Q: What does r2SCAN+rVV10 give for antimony sulfobromide (SbSBr) [Pnma]?
A: The cohesive energy per atom is 2.97 eV atom⁻¹.

Q: What does r2SCAN give for KAg2SbS4 [I-42m]?
A: The cohesive energy per atom is 3.10 eV atom⁻¹.